Simulation summary

Q: What does HSE06 give for O vacancy with 2 added H atoms near the amorphous SiO<sub>2</sub>/amorphous InGaZnO<sub>4</sub> interface (distance from interface 1 into the amorphous SiO<sub>2</sub>: 5.6 Å) (remark: one site in one model; includes a wider rearrangement of the stack; an unsure charge correction; the passivant doesn't stay bonded at the defect; not checked against measurements)?
A: The passivation energy gain relative to 2 free H atoms (positive = bound), for the Fermi level at E<sub>V</sub> in a-InGaZnO<sub>4</sub> is 9.44 eV, the energy released on binding 2 free H atoms, for E<sub>F</sub> at mid-gap of amorphous InGaZnO<sub>4</sub> is 6.82 eV and the −ΔE for the capture of 2 free H atoms, E<sub>F</sub> at the CBM of a-InGaZnO<sub>4</sub> is 4.20 eV.

Task: estimate the r²SCAN result for a regular As-As bond with added 2 H near the interface of Al<sub>2</sub>O<sub>3</sub> on As-terminated In<sub>0.5</sub>Ga<sub>0.5</sub>As(001) (In<sub>0.5</sub>Ga<sub>0.5</sub>As side of interface 2 with Al<sub>2</sub>O<sub>3</sub> (lower In<sub>0.5</sub>Ga<sub>0.5</sub>As(001) face, As-terminated), distance 1.2 Å) (remark: one site in one model; includes a wider rearrangement of the stack; not checked against measurements).
Answer: energy required to remove 2 H as free atoms, with the charge staying at +1 4.90 eV

Q: What does HSE06 give for a near-interface N vacancy complexed with 2 H atoms at Al<sub>2</sub>O<sub>3</sub>/GaN(0001) (6.2 Å from the Al<sub>2</sub>O<sub>3</sub>/N-face GaN(000-1) interface (interface 2), on the GaN side) (remark: one site in one model; not checked against measurements)?
A: The energy required to remove 2 H as free atoms, with the charge staying at +2 is 3.82 eV, the energy required to remove 2 H as free atoms, with the charge staying at +1 is 4.18 eV, the energy required to remove 2 H as free atoms, with the charge staying at 0 is 3.84 eV, the energy required to remove 2 H as free atoms, with the charge staying at -1 is 3.90 eV, the E<sub>b</sub> relative to 2 isolated H atoms (E<sub>b</sub> > 0 if bound), E<sub>F</sub> at midgap of GaN is 4.18 eV and the binding energy relative to 2 free H atoms (positive if bound), Fermi level at the CBM of GaN is 3.90 eV.

Task: estimate the r²SCAN result for an O vacancy with added 2 H near the interface of SiO2 on the polar faces of Al0.25Ga0.75N (1.0 Å into the amorphous SiO2 from interface 1, the metal face, (0001), of Al0.25Ga0.75N against SiO2) (remark: one site in one model; includes a wider rearrangement of the stack; the passivant doesn't stay bonded at the defect; not checked against measurements).
Answer: E<sub>b</sub> relative to 2 isolated H atoms (E<sub>b</sub> > 0 if bound), E<sub>F</sub> at the valence band maximum of Al<sub>0.25</sub>Ga<sub>0.75</sub>N 7.05 eV

Q: What does HSE06 give for In vacancy with 2 added H atoms near the amorphous HfO<sub>2</sub>/amorphous In<sub>2</sub>O<sub>3</sub> interface (distance from interface 1 into the amorphous In<sub>2</sub>O<sub>3</sub>: 0.8 Å) (remark: one site in one model; the carrier is trapped on other atoms nearby; not checked against measurements)?
A: The energy required to remove 2 H as free atoms, with the charge staying at 0 is 9.03 eV.